orthorhombic P2O5 (Fdd2)
functional: r²SCAN
convex hull distance ΔE_hull: 7 meV atom⁻¹
cohesive energy (E_coh): 5.11 eV/atom
crystallographic density Dx: 2.66 g/cm3
experimental value: density 2.72 g/cm³ (O-form, orthorhombic); P4O10 (phase not stated): cohesive energy 6734.3 kJ/mol (298 K)

thortveitite-type Sc2Ge2O7(111) slab, outermost layer O, subsurface O and Sc, from the bulk band edges
functional: r²SCAN
VBM depth below vacuum: 7.41 eV

bixbyite In2O3 (Ia-3), H interstitial neighboring an In vacancy (H_i–V_In)
functional: r²SCAN
remark: the host may rearrange around v_In–H_i(+1)
binding energy of the complex ((V_In–H_i)• from V_In× + H_i•, positive if bound): 1.35 eV

LiBr, neutral Br vacancy (VBr), rock-salt, neutral, unpaired electrons: 1
functional: CCSD(T) embedded in RPA+
remark: this method missed its lab check
formation energy referenced to half an isolated Br2 molecule: 4.82 eV

tetragonal ordered BeGe0.5Si0.5P2 (I-4), antisite Si on the Be sublattice (SiBe), 2a (0, 0, 0), allowed μi giving the lowest defect ΔHf
functional: r2SCAN with HSE06 band edges
remark: further charges may be stable
E_f(q = +2, EF = E_VBM): -1.02 eV
E_f(q = +1, EF = E_VBM): 0.38 eV
E_f(q = 0, EF = E_VBM): 1.91 eV

monoclinic ordered Ga0.125Al0.875N (Cm), Mg-on-Al substitution (MgAl), crystallographic site 2a located at 0.09, 0, 0.67
functional: r2SCAN with HSE06 band edges
remark: further charges may be stable
free-to-bound emission linewidth at 300 K (electron capture in charge state 0): 0.53 eV

ZrO2 (Pca21), interstitial Co
functional: r2SCAN with HSE06 band edges
remark: further charges may be stable
unpaired-electron count n_unp at a net charge of +4: 1
unpaired-electron count n_unp at a net charge of +3: 0.00
unpaired-electron count n_unp at a net charge of +1: 2
unpaired-electron count n_unp at a net charge of 0: 1
unpaired-electron count n_unp at a net charge of -1: 0.00

rock-salt PrAs(110) slab, outermost layer PrAs, subsurface PrAs
functional: r2SCAN+rVV10
shift of the outer Pr atoms toward the vacuum, relative to the slab midplane: -0.17 angstrom
shift of the outer As atoms toward the vacuum, relative to the slab midplane: 0.02 angstrom

cubic Co3Ni(110) slab (Pm-3m), outermost layer a half-occupied layer of Co, subsurface CoNi
functional: r²SCAN
γ_surf: 2.76 J/m2

perovskite Ti3AlC, dilute solid solution of tellurium
functional: r²SCAN
remark: it replaces Al; with a chemical potential of -0.95 eV for the replaced atom
dissolution energy from the elemental solute: 0.10 eV

YAl (Cmcm), (001) surface, ending in YAl over YAl
functional: r²SCAN
E_vac − EF: 3.48 eV

orthorhombic Zr3AlN(001) slab (Cmcm), outermost layer Zr, subsurface N and, on the other side, outermost layer ZrAl, subsurface Zr
functional: r²SCAN
averaged surface energy E_surf: 1.98 J/m2
mean tensile surface stress averaged over in-plane directions: 2.9 N/m